r2SCAN run on Ti3Co4In [R-3m] finished: interband ε2 (3 eV) = 27, interband ε2 (5 eV) = 8.7
r2SCAN run on K2OHBr [No. 11] finished: bulk over shear modulus = 1.96, longitudinal sound speed = 3.54 km/s, transverse sound speed = 1.95 km/s, mean sound speed = 2.17 km/s, Debye temperature = 228 K, minimum lattice thermal conductivity = 0.51 W/(m K)
r2SCAN+U+rVV10 run on LiTl2TiCl6 [C2/m] finished: volume = 24.3 Å³/atom
r2SCAN run on La2O2(O2) [Amm2] finished: shear modulus = 47.8 GPa, Young's modulus = 124 GPa, Poisson ratio = 0.30, density = 6.11 g/cm³, hydrostatic bulk modulus = 102 GPa, universal anisotropy index = 0.40
r2SCAN run on Ni5EuP3 [No. 63] (remark: metallic, and in good metals electrons carry most of the heat) finished: bulk over shear modulus = 2.11, longitudinal sound speed = 5.95 km/s, transverse sound speed = 3.20 km/s, mean sound speed = 3.58 km/s, Debye temperature = 451 K, minimum lattice thermal conductivity = 1.2 W/(m K)
r2SCAN run on Mg5Rh4Ga2 [P-1] finished: unscreened plasma energy of free electrons = 4.59 eV, least unscreened plasma energy over polarisations = 3.87 eV, lowest plasmon = 15.23 eV, plasmonic quality −ε1/ε2 at 633 nm = 0.11, sunlight absorbed by an opaque piece = 44 %, daylight through a 10 nm film = 29 %
r2SCAN run on Mo3V2Ti2 [No. 166] finished: resistivity times mean free path along worst axis = 10.6 ×10⁻¹⁶ Ω m², spin polarisation of current = 20 %
r2SCAN+rVV10 run on C20H16Cl6N4O4 [P-1] finished: electrons per atom (filled shells, N 2p) = 3.1, band centre from the valence band top (filled shells, N 2p) = -5.75 eV, electrons per atom (filled shells, Cl 3p) = 5.1, band centre from the valence band top (filled shells, Cl 3p) = -3.71 eV